DFT results

| formula | symmetry | system | method | remark | result |
|---|---|---|---|---|---|
| Ta9Cu | Cmmm | - | GAM | - | DOS within ~0.2 eV of E_F 1.213 states/eV per atom |
| monoclinic Mn₂Au₄Ag₃ | C2/m | - | DFT (r2SCAN) | - | volumetric mass density 13.31 g/cc; mean nearest-neighbor separation 2.829 Å; lattice parameter a 9.025 Å; lattice parameter b 4.035 Å; lattice constant c 8.735 Å; β (conventional cell) 106.6 deg |
| tetragonal Sc₂CrIr₉ | P4/mmm | - | DFT (PBEsol) | - | magnetization M 0.01 Bohr magnetons per atom |
| AlF2Br | C2/m | - | MS-PBEl | - | calculated direct gap E_g,dir 5.352 eV |
| hexagonal TiMo₂ | P6₃/mmc | - | hybrid DFT (HSE06) | - | formation energy from the elements 0.04 eV/atom |
| CsLaSn2O6 | P4/mmm | - | DFT (PBEsol) | - | m_e* 0.18 m0 |
| C-type lutetium disilicate | - | +2.25% shear deformation between [001] and [010] | hybrid DFT (HSE06) | - | mean nearest-neighbor separation 1.730 Å; shortest Si–neighbor distance in the first coordination shell 1.623 Å; longest Si–neighbour distance in the first coordination sphere 1.633 Å |
| tetragonal MgInAlSe₄ | I4̄ | - | LAK | doubtful: it includes the strain energy of another functional's geometry | formation energy from the elements -1.04 eV/atom |
| rhombohedral COS (carbonyl sulphide) | R3m | - | GW (G₀W₀@r2SCAN) | - | calculated band gap E_g 8.88 eV |
| monoclinic In₂GaTeSe₂ | Cm | -1% [100] uniaxial strain | HSE06+D3 | - | lattice parameter a 20.84 Å; lattice parameter b 4.056 Å; lattice constant c 9.099 Å; volumetric mass density 5.237 g/cc; mean nearest-neighbor separation 2.619 Å; shortest Te–neighbor distance in the first coordination shell 2.647 Å |
| Re4S2Te3Se3 | Pm | - | r2SCAN-L | doubtful: it includes the strain energy of another functional's geometry | formation energy from the elements -0.16 eV/atom |
| SeO2 | P42/mbc | at 3 GPa | r2SCAN+D3(BJ) | - | median energy of optical transitions 7.278 eV |
| PbFI | - | 2D slab | hybrid DFT (HSE06) | - | calculated direct gap E_g,dir 3.633 eV; mean in-plane stiffness (2D Young's modulus) 45.98 N/m |
| tetragonal CaIr₂Al₇ | I4/mmm | - | optB88-vdW | - | DOS within ~0.2 eV of E_F 0.494 states/eV per atom |
| Rb3ReH6 | Fm-3m | - | PET-OMat-S (machine-learned potential) | - | incompressibility 23 GPa |
| antiperovskite Ca3SnO | Pm-3m | at 2 GPa | hybrid DFT (HSE06) | - | calculated direct gap E_g,dir 0.399 eV |